Computed values

* layered perovskite Ti2Pr2O7: r²SCAN shifted to the HSE06 gap refractive index at 589 nm (at 3° from c) 2.19, refractive index at 589 nm (nearly perpendicular to the bc plane) 2.23, refractive index at 589 nm (along b) 2.26
* MoNb6Ta5 [Cmmm, No. 65]: DFT-r2SCAN plasma frequency 6.66 eV, rms Fermi velocity 4.96 ×10⁵ m/s, resistivity times mean free path 5.93 ×10⁻¹⁶ Ω m², lowest plasma frequency 6.02 eV, highest plasma frequency 7.71 eV, resistivity times mean free path along best axis 4.52 ×10⁻¹⁶ Ω m²
* Ag3PdY2 [Pmm2, No. 25]: DFT-r2SCAN mean Bader charge (Y) 1.70 e, mean Bader charge (Pd) -1.15 e, mean Bader charge (Ag) -0.75 e
* AlPSe2S2 [P1, No. 1]: r²SCAN+rVV10 elastic constant (C24) -4.4 GPa, elastic constant (C25) -0.9 GPa, elastic constant (C26) 1.9 GPa, elastic constant (C34) -0.4 GPa, elastic constant (C35) -4.1 GPa, elastic constant (C36) -0.2 GPa
* Sr2Ga2SiO7 [P21]: DFT-r2SCAN energy above hull 0.0 meV/atom, cohesive energy 5.64 eV/atom, density 4.47 g/cm³
* Mo3ScB4 [Amm2, No. 38]: DFT-r2SCAN plasma frequency 3.91 eV, rms Fermi velocity 4.24 ×10⁵ m/s, resistivity times mean free path 14.2 ×10⁻¹⁶ Ω m², lowest plasma frequency 3.69 eV, highest plasma frequency 4.22 eV, resistivity times mean free path along best axis 12.5 ×10⁻¹⁶ Ω m²
* Al3Au2Mg2 [C2/m, No. 12]: DFT-r2SCAN volume 18 Å³/atom
* Ga2GeS4 [Cccm, No. 66]: DFT-r2SCAN mean Bader charge (Ga) 1.31 e, mean Bader charge (Ge) 0.99 e, mean Bader charge (S) -0.90 e
* Ag3Ba6O [Cmc21, No. 36]: DFT-r2SCAN resistivity times mean free path along worst axis 58.6 ×10⁻¹⁶ Ω m²
* PtCoW [Imm2, No. 44]: DFT-r2SCAN log moment slope with log volume 2.89, hydrostatic bulk modulus 274 GPa
* AgPt9Mg2 [P4/mmm, No. 123]: DFT-r2SCAN shear modulus 72.9 GPa, Young's modulus 196 GPa, Poisson ratio 0.34, density 17.3 g/cm³, hydrostatic bulk modulus 210 GPa, universal anisotropy index 0.44
* In2IrMg8 [Immm, No. 71]: DFT-r2SCAN calculated band gap with spin-orbit coupling 0.00 eV
* NaFr2SbBr6 [Fm-3m, No. 225]: r²SCAN+rVV10 energy above hull 10 meV/atom, density 4.94 g/cm³, formation energy with spin-orbit coupling -1.474 eV/atom
* Bi3Pb3Ce2 [Pmmm, No. 47]: r²SCAN+rVV10 nearest neighbours (Ce–Bi) 3.41 Å, nearest neighbours (Pb–Bi) 3.41 Å, nearest neighbours (Pb–Pb) 3.41 Å
* marcasite FeTe2: DFT-r2SCAN mean Bader basin volume (Fe) 12.1 Å³, mean Bader basin volume (Te) 25.7 Å³
* Al3Pt2Ba [C2/m, No. 12]: DFT-r2SCAN mean Bader basin volume (Ba) 26.5 Å³, mean Bader basin volume (Pt) 36.5 Å³, mean Bader basin volume (Al) 9.3 Å³
* Sn2Zr6O [P4/mnc, No. 128]: DFT-r2SCAN field gradient Vzz (Sn) -7.12 ×10²¹ V/m², field gradient's asymmetry (Sn) 0.88, field gradient Vzz (O) 1.76 ×10²¹ V/m², field gradient's asymmetry (O) 0.00, quadrupole coupling size (O) 1.09 MHz, highest NQR line (O) 0.328 MHz
* Cs6K7 [P63/mmc]: DFT-r2SCAN mean Bader charge (Cs) 0.37 e, mean Bader charge (K) -0.19 e
* Ti4Ag3LaO12 [Im-3, No. 204]: DFT-r2SCAN mean spins with what they induce (Ag) 0.66 μB
* FeMnSr2O6 [Fm-3m, No. 225]: DFT-HSE06 calculated band gap 0.0 eV
* GaIn2Au6 [P-3m1, No. 164]: DFT-r2SCAN resistivity times mean free path along worst axis 18.4 ×10⁻¹⁶ Ω m²
* Al4Ga2PdCa [P4/mmm, No. 123]: DFT-r2SCAN permittivity at 633 nm (ε1) 2.3, permittivity at 633 nm (ε2) 16
* TlCa7Li2N2 [Cmmm, No. 65]: DFT-r2SCAN states at the Fermi level 0.51 per eV per atom
* CrMgSi2O6 [Pbca, No. 61]: DFT-HSE06 calculated band gap 3.8 eV
* Pt2MgLa [R-3m, No. 166]: DFT-r2SCAN shear modulus 35.9 GPa, Young's modulus 95.4 GPa, Poisson ratio 0.33, density 10.7 g/cm³, hydrostatic bulk modulus 93.5 GPa, universal anisotropy index 0.26
* BiLa6P2Te3 [C2/m, No. 12]: r²SCAN+rVV10 volume 32 Å³/atom
* RhMnTaTi [P4mm, No. 99]: DFT-r2SCAN interband ε2 (0.5 eV) 62, interband ε2 (0.75 eV) 38, interband ε2 (1 eV) 35, interband ε2 (1.25 eV) 27, interband ε2 (1.5 eV) 27, interband ε2 (2 eV) 22
* Pd3Li2P [R-3m, No. 166]: DFT-r2SCAN reflectance (450 nm) 45 %, reflectance (550 nm) 47 %, reflectance (633 nm) 40 %, reflectance (650 nm) 40 %
* MoV2B6 [P6/mmm, No. 191]: DFT-r2SCAN mean Bader charge (V) 1.31 e, mean Bader charge (Mo) 1.02 e, mean Bader charge (B) -0.60 e
* C18H24N10O12Zn [P-1, No. 2]: r²SCAN+rVV10 hole mass (at 2° from b) 12 m_e, hole mass (at 24° from [1−11]) 44 m_e
* NbZrMg2N4 [P2/m, No. 10]: DFT-r2SCAN states at the Fermi level per eV per atom of its element (Zr 4d) 0.28, states at the Fermi level per eV per atom of its element (Nb 4d) 0.89, states at the Fermi level per eV per atom of its element (N 2p) 0.12
* Cr2CaO4 [Cmcm, No. 63]: r²SCAN+U quadrupole coupling size (Cr) 19.5 MHz, highest NQR line (Cr) 9.88 MHz